Calculated properties

silicon-I, Cr at a substitutional site (CrSi), charge -1, spin 3/2, about C3v symmetry, nucleus: Si with 4 Si at 2.32 to 2.36 Å, 3.8 Å from the atom with the most spin, mean of 3 alike | r2SCAN on HSE06 geometries | local spin population from Voronoi analysis 0.001 electrons